Computed values

YScAgZn (F-43m), Hg substituting for Zn, 1 in 8
functional: OFR2
density of states within about 0.4 eV of the Fermi level: 0.848 states/eV per atom

cubic ZnPtCoMn (F-43m), Ga on the Co site, 1/8 substitution
functional: DFT-PBEsol
density of states within about 0.4 eV of the Fermi level: 0.565 states/eV per atom
spin polarisation near the Fermi level: 22.16 %
largest spin moment on one atom: 3.184 μB

tetragonal Pd5Ti3 (P4/mmm), Cd on the Ti site (next to 9 Pd and 5 Ti), Cd doping level: 8.33%
functional: r2SCAN+SOC
density of states within about 0.4 eV of the Fermi level: 0.623 states/eV per atom

ZrWMo2S8 (P-6m2), Cr substituting for Mo, 1 in 6
functional: rVV10
density of states within about 0.4 eV of the Fermi level: 0.165 states/eV per atom

monoclinic Al2Ga6N5P3 (Cm), neutral Ga interstitial, supercell size: 32 atoms
functional: BEEF-vdW
density of states within about 0.4 eV of the Fermi level: 0.119 states/eV per atom

tetragonal ScSrP (P4/nmm)
functional: TM
density of states within about 0.4 eV of the Fermi level: 0.870 states/eV per atom

Zn3Al (P4/mmm), Cu substituting for Zn (next to 4 Al and 8 Zn), 1 in 24
functional: DFT-PBEsol
density of states within about 0.4 eV of the Fermi level: 0.294 states/eV per atom

monoclinic VTaHfSi6 (P2), Sc on the Ta site, 1/4 substitution
functional: vdW-DF2
density of states within about 0.4 eV of the Fermi level: 0.325 states/eV per atom

cubic AuMg7 (Fm-3m), neutral antisite Au on the Mg sublattice (next to 2 Au and 10 Mg), supercell size: 64 atoms
functional: r2SCAN+D3(BJ)-ATM
remark: doubtful
density of states within about 0.4 eV of the Fermi level: 0.444 states/eV per atom

tetragonal Pd4MgBa2Sb3 (P-4m2), neutral Pd vacancy (site 1 of 3), supercell size: 40 atoms
functional: DFT-HSE06
density of states within about 0.4 eV of the Fermi level: 0.368 states/eV per atom

fluorite-type Sn2Pt (Fm-3m), Pd on the Sn site, 1/16 substitution
functional: BEEF-vdW
density of states within about 0.4 eV of the Fermi level: 0.384 states/eV per atom

L21 Ru2MnSb, Sc on the Mn site, 1/8 substitution
functional: vdW-DF-cx
density of states within about 0.4 eV of the Fermi level: 0.505 states/eV per atom
spin polarisation near the Fermi level: 87.81 %
net spin moment of the cell: 28.08 μB
largest spin moment on one atom: 3.420 μB

orthorhombic Al5NiPdCa (Imm2), neutral Ca vacancy, supercell size: 32 atoms
functional: HSE03
density of states within about 0.4 eV of the Fermi level: 0.339 states/eV per atom

rhombohedral Pd4Hf3 (R-3)
functional: SG4
density of states within about 0.4 eV of the Fermi level: 0.644 states/eV per atom

orthorhombic CuSr2S3 (Immm)
functional: DFT-r2SCAN
density of states within about 0.4 eV of the Fermi level: 0.122 states/eV per atom

trigonal Hf6GeAs2 (P31m), neutral antisite Ge on the As sublattice, supercell size: 27 atoms
functional: DFT-r2SCAN
density of states within about 0.4 eV of the Fermi level: 0.312 states/eV per atom

UFeSi (Pnma)
functional: HISS
density of states within about 0.4 eV of the Fermi level: 0.186 states/eV per atom

monoclinic tungsten diphosphide, Sn on the W site, 1/12 substitution
functional: DFT-HSE06
density of states within about 0.4 eV of the Fermi level: 0.261 states/eV per atom

monoclinic SnTiZr2Te8 (P2/m)
functional: DFT-r2SCAN
density of states within about 0.4 eV of the Fermi level: 0.376 states/eV per atom

tetragonal Bi2AuY (P4/mmm), neutral Bi vacancy, supercell size: 32 atoms
functional: vdW-DF-cx
density of states within about 0.4 eV of the Fermi level: 0.457 states/eV per atom

YNi3Si2 (P63/mmc), neutral Y vacancy, 36-atom cell
functional: DFT-r2SCAN
density of states within about 0.4 eV of the Fermi level: 0.549 states/eV per atom

ScPt3Al2 (P63/mmc)
functional: DFT-r2SCAN
density of states within about 0.4 eV of the Fermi level: 0.266 states/eV per atom

orthorhombic Hf2O (Pnnm), Cl on the O site, 1/8 substitution
functional: DFT (LDA)
density of states within about 0.4 eV of the Fermi level: 0.375 states/eV per atom

rhombohedral WTi (R3), neutral Ti vacancy (12-fold site), supercell size: 32 atoms
functional: DFT-HSE06
remark: doubtful: the average over energy may be far from the value at the Fermi level itself, and can even change the other way
density of states within about 0.4 eV of the Fermi level: 0.679 states/eV per atom

A15 trimolybdenum silicide (Pm-3n), Rh on the Si site, 1/8 substitution
functional: DFT-HSE06
density of states within about 0.4 eV of the Fermi level: 0.411 states/eV per atom

orthorhombic In5TaTi6 (Cmmm), Sn on the In site (site 1 of 3), Sn doping level: 10%
functional: DFT-HSE06
density of states within about 0.4 eV of the Fermi level: 0.664 states/eV per atom

Ti2ZnN (P63/mmc), Bi substituting for Zn, 1 in 8
functional: r2SCAN+SOC
density of states within about 0.4 eV of the Fermi level: 0.448 states/eV per atom

cubic manganese aluminum (MnAl) (Pm-3m), Zn on the Mn site, 1/16 substitution
functional: DFT-PBEsol
density of states within about 0.4 eV of the Fermi level: 0.950 states/eV per atom
spin polarisation near the Fermi level: -70.06 %
net spin moment of the cell: 26.67 μB
largest spin moment on one atom: 2.314 μB

Sr2Au4ZnGe3 (P-4m2), neutral Au vacancy (site 2 of 3), 30-atom cell
functional: DFT-r2SCAN
density of states within about 0.4 eV of the Fermi level: 0.405 states/eV per atom

tetragonal Zr3MgN4 (I4/mmm), P on the N site (next to 2 Mg and 4 Zr), 1/20 substitution
functional: r2SCAN+SOC
density of states within about 0.4 eV of the Fermi level: 0.214 states/eV per atom

tetragonal Ga4V2Zr (I4/mmm), Sc on the Zr site, 1/4 substitution
functional: DFT-PBEsol
density of states within about 0.4 eV of the Fermi level: 0.495 states/eV per atom

monoclinic Al2In2N3P (Pm), neutral antisite In on the P sublattice, supercell size: 32 atoms
functional: DFT-HSE06
density of states within about 0.4 eV of the Fermi level: 0.035 states/eV per atom